Within r²SCAN, a neutral missing barium atom (next to 3 Se and 4 Te) in BaTeSe (Imm2) (pure-element reservoirs, 36-atom supercell) is found to have a defect formation enthalpy ΔHf of 5.6 eV. Within r²SCAN, a neutral missing selenium atom (site 1 of 3) in TaW3S2Se6 (Pmm2) (pure-element reservoirs, 24-atom supercell) (remark: doubtful: it includes the strain energy of another functional's geometry) is found to have a defect formation enthalpy ΔHf of 3.2 eV. A neutral missing zinc atom (site 3 of 3) in ScAu4Zn3 (P4/mmm) (pure-element reservoirs, 32-atom supercell) was studied in r²SCAN, where its defect formation enthalpy ΔHf equals 0.5 eV. Within HSE, a neutral Ir-on-Y antisite in Y2Ir3Zn (R-3m) (24-atom cell, from the pure elements) (remark: doubtful: it includes the strain energy of another functional's geometry) is found to have a defect formation enthalpy ΔHf of 2.8 eV. A neutral missing iridium atom (next to 1 Co, 8 Ir and 3 Ni) in Ir6CoNi (C2/m) (pure-element reservoirs, 32-atom supercell) was studied in SevenNet-l3i5 (machine-learned potential), where its defect formation enthalpy ΔHf equals 1.7 eV. A neutral V-on-Ru antisite in V2Ru3Ir3 (P-6m2) (24-atom cell, from the pure elements) was studied in optB88-vdW (remark: doubtful: it includes the strain energy of another functional's geometry), where its defect formation enthalpy ΔHf equals -0.6 eV. Within GGA-PBEsol, a neutral missing selenium atom (site 1 of 3) in Pb5SnSe3Te3 (Cm) (pure-element reservoirs, 36-atom supercell) is found to have a defect formation enthalpy ΔHf of 2.3 eV. Within r²SCAN, a neutral missing phosphorus atom in AsP3 (R3) (36-atom host supercell, As-rich regime) is found to have a defect formation enthalpy ΔHf of 2.0 eV. Within PET-OMAD-S (machine-learned potential), a neutral Zn vacancy (next to 4 Pd and 4 Zn) in HfPdZn2 (F-43m) (32-atom cell, from the pure elements) is found to have a defect formation enthalpy ΔHf of 2.0 eV. Within HSE, a neutral missing aluminum atom (site 2 of 5) in InGaAl5P7 (R3m) (pure-element reservoirs, 42-atom supercell) (remark: doubtful: it includes the strain energy of another functional's geometry) is found to have a defect formation enthalpy ΔHf of 3.9 eV. Within DFT-LDA, neutral interstitial sulfur in MgS (magnesium sulfide) (Pmmn) (72-atom host supercell, S-rich regime) (remark: doubtful: it includes the strain energy of another functional's geometry) is found to have a defect formation enthalpy ΔHf of 0.2 eV. Within HSE, a neutral Zn interstitial in Sc3Co2Zn3 (P-62m) (24-atom cell, from the pure elements) (remark: doubtful: it includes the strain energy of another functional's geometry) is found to have a defect formation enthalpy ΔHf of 0.1 eV. Within PET-MAD-S 1.6 (machine-learned potential), a neutral Pt vacancy in ZrPtIn (F-43m) (24-atom cell, from the pure elements) is found to have a defect formation enthalpy ΔHf of 3.7 eV. A neutral missing tantalum atom in Ta3W (R-3m) (32-atom host supercell, W-rich regime) was studied in GGA-PBEsol, where its defect formation enthalpy ΔHf equals 3.4 eV. Within PET-OMat-S (machine-learned potential), neutral antisite lutetium on the yttrium sublattice (site 1 of 2) in La3Y2LuO9 (P3m1) (pure-element reservoirs, 30-atom supercell) is found to have a defect formation enthalpy ΔHf of -0.1 eV. Neutral antisite titanium on the iridium sublattice in ordered Zr0.5Ti0.5IrCoZn (P-4m2) (pure-element reservoirs, 32-atom supercell) was studied in vdW-DF2 (remark: doubtful: it includes the strain energy of another functional's geometry), where its defect formation enthalpy ΔHf equals 2.4 eV.